crystal	space group	case	theory	result
PtRu3Si4Y2	P-4m2	v_Si^{×} (next to 2 Pt, 2 Ru and 1 Si), supercell size: 30 atoms	r2SCAN	mean density of states in a window of roughly ±0.4 eV centred on E_F 0.471 states/eV per atom
Mn5Si3-type Si3Zr5	-	Ag_Zr (8-fold site), 1 out of 20	MS-PBEl	mean density of states in a window of roughly ±0.4 eV centred on E_F 0.537 states/eV per atom
MgY4AuZn2	R-3m	-	r²SCAN+SOC	mean density of states in a window of roughly ±0.4 eV centred on E_F 0.679 states/eV per atom
Ga2In2P3Sb	Cm	-	optB88-vdW	mean density of states in a window of roughly ±0.4 eV centred on E_F 0.037 states/eV per atom
Co2FeMnNi4	P-4m2	Au_Ni (next to 4 Co, 2 Fe, 2 Mn and 4 Ni), 1 out of 16	r2SCAN	mean density of states in a window of roughly ±0.4 eV centred on E_F 0.644 states/eV per atom; electron spin polarization in an energy window around E_F -51.38 %; net μ_spin per cell 50.01 μB; largest single-site spin moment (m_max) 3.607 μB
L12 AuCu3	Pm-3m	Mn_Au, 1 out of 8	HSE03	mean density of states in a window of roughly ±0.4 eV centred on E_F 0.244 states/eV per atom; electron spin polarization in an energy window around E_F -0.82 %; net μ_spin per cell 4.398 μB; largest single-site spin moment (m_max) 4.398 μB
AlGa3N2Sb2	P1	v_Sb^{×} (next to 2 Al, 2 Ga and 4 Sb), supercell size: 32 atoms	PBEsol	mean density of states in a window of roughly ±0.4 eV centred on E_F 0.210 states/eV per atom
CrV3Zr2	R-3m	Nb_V, 1 out of 12	PBEsol	mean density of states in a window of roughly ±0.4 eV centred on E_F 1.442 states/eV per atom